crystal  symmetry  method  remark  energy of mixing ΔE_mix (reference states: VPd₃ and VCu₃, both in space group I4/mmm) [meV/atom]
V2Cu3Pd3  C222  mBEEF  not the ground state; doubtful: it includes the strain energy of another functional's geometry  -112.2